Within PBEsol, CdZrN2 (I41/amd) is found to have a C13 of 134.7 GPa, a C33 of 189.3 GPa, a C44 of 93.60 GPa, a polycrystalline Poisson's ratio ν (Hill average) of 0.300, a polycrystalline longitudinal sound velocity of 6.250 km s⁻¹ and a S-wave velocity of the polycrystalline material of 3.340 km s⁻¹.
Al2Ga4N5P (Cm, monoclinic) was studied in PBEsol, where its cell volume per atom equals 12 Å³ per atom.
C10H6I2N2O4 (P-1, triclinic) was studied in HSE06+D3, where its ρ equals 2.374 g/cm^3, its ⟨d_NN⟩ equals 1.238 Å, its length of lattice vector a equals 5.688 Å, its unit-cell parameter b equals 5.875 Å, its c equals 10.18 Å and its mean first-shell distance at the I site equals 2.066 Å.
BiCoTa3 (P21/m, monoclinic) was studied in LDA (remark: doubtful: it includes the strain energy of another functional's geometry), where its formation energy per atom equals 0.1 eV per atom.